When dissolved Ga in ZrN (Fm-3m) (rich limits set by the pure elements or spontaneous vacancies, ignoring other compounds) is calculated with optB86b-vdW on r²SCAN geometries (remark: the same calculation in r2SCAN missed its lab check), the equilibrium activation energy of diffusion by N vacancies, from its most stable site (Zr-rich) is 3.06 eV and the equilibrium activation energy of diffusion by N vacancies, from its most stable site (N-rich) is 10.42 eV.